{"compound": "hydroxylated monoclinic HfO2(-111), with 2.3 terminal OH and 2.3 bridging OH per nm²", "system": "surface Hf atom (bonded to 7 O; 1.8 Å below the adsorbate-free surface's top heavy atom) beside intact adsorbed Hf(OMe)4, coverage 0.76 per nm²", "method": "r²SCAN+rVV10", "remark": "a bond of the surface opens", "shortest Hf-O bond distance [Å]": 2.05, "d_max(Hf–O) [Å]": 2.28}
{"compound": "(111) surface of germanium with one Cl atop every top-layer Ge atom", "system": "etch step (*Ge)3GeCl + Cl(g) → (*Ge)2GeCl2 + *Ge• (Cl• breaking the Ge-Ge back bond), 1.25 nm² cell", "method": "r²SCAN+rVV10", "remark": "its electronic state is in doubt; the saddle may be that of another motion", "zero-point correction to the activation barrier (from an intermediate) [eV]": -0.04}
{"compound": "Rh", "space_group": "Fm-3m", "system": "free-standing 0.94 nm thick (110) film, 7 atomic layers, 300 K, current along [001]", "method": "PBEsol + non-self-consistent spin-orbit coupling on rescaled r²SCAN geometries", "remark": "not checked against measurements; functionals differ widely on its moments", "ballistic Landauer conductance per width [G₀/nm]": 17.6, "area-specific ballistic conductance G_bal/A [×10¹⁵ S/m²]": 1.46, "per-area ballistic conductance ratio (G/A)/(G/A)_bulk": 0.621, "σ/σ_bulk (same constant τ)": 0.340}
{"compound": "thermal ALD of RuAl on Al-terminated RuAl(100) from Ru(chd)(CO)3, then Al(C2H5)3", "system": "doses: 10 Pa for 2 s then 100 Pa for 10 s, with 5 s purges, chd: 1,3-cyclohexadiene", "method": "a mean-field microkinetic model on r²SCAN+rVV10//rev-vdW-DF2 (worse than guessing on published processes)", "remark": "this model missed its lab check; growth from the precursor alone may be false; the model has no sink for the precursor's carbon, so any that stays limits growth; no growth of RuAl, with solid C favoured; that may be false, as this functional puts deposition too far uphill", "net number of Al atoms deposited per unit area per cycle at 100 °C [atoms/nm²]": 0.00, "net number of Ru atoms deposited per unit area per cycle at 100 °C [atoms/nm²]": 0.00}
{"compound": "the gas-phase dissociative electron attachment e⁻ + MoOCl(NH2) → MoO(NH2)⁻ + Cl", "method": "PBE0-D3(BJ)//ωB97X-D3(BJ)", "remark": "not checked against measurements; a ground state's spin is unsure", "thermodynamic threshold (T = 0 K) [eV]": 3.69}
{"compound": "H-terminated Si(100)-(2×1), one H per surface dimer atom", "system": "reaction RuO4 → RuO3* + O* (with further changes of bonds, opening one of the surface's Si-Si bonds, with one of its O inserted into a bond of the surface), 1.18 nm² cell, gas at 10 Pa", "method": "transition-state theory on optB88-vdW//r²SCAN+rVV10", "remark": "r2SCAN+rVV10 missed its lab check on sticking probabilities; a higher saddle may lie on the way; a lower, reacted state exists; a spin crossing wasn't calculated; a structure isn't fully relaxed; an electron probably moves on adsorption; an unconfirmed saddle; other bonds change too; the path was followed in a higher electronic state; with estimated vibrations", "log10 of net reaction events per site per second at 150 °C, disregarding competing reactions": 4.3, "log10 of net reaction events per site per second at 250 °C, disregarding competing reactions": 4.3, "log10 of net reaction events per site per second at 350 °C, disregarding competing reactions": 4.2, "log10 of net reaction events per site per second at 450 °C, disregarding competing reactions": 4.2}
{"compound": "Ca1 Cu2 Si2", "space_group": "I4/mmm, #139", "method": "r²SCAN", "remark": "not checked against measurements", "Ca s contribution to the projected density of states at the Fermi level [%]": 3, "Ca p contribution to the projected density of states at the Fermi level [%]": 1, "Ca d-orbital share of the PDOS at EF [%]": 8, "Cu s contribution to the projected density of states at the Fermi level [%]": 2, "Cu p contribution to the projected density of states at the Fermi level [%]": 7, "Cu d-orbital share of the PDOS at EF [%]": 18}
{"compound": "a free-standing (001) film of 6 cation layers cut from monoclinic (P21/c) HfO2", "system": "2×1 cell, bare, doped with 2 Al for Hf and 1 O vacancy per 53 Å² cell, dopants in the outermost cation layer", "method": "r²SCAN on r²SCAN+rVV10 geometries", "remark": "not checked against measurements", "solution energy E_sol with respect to α-alumina and monoclinic HfO2 [eV per Al]": 0.161, "Δ(E_vac,near − E_vac,far) on doping (faces near to and far from the dopants) [eV]": 0.39}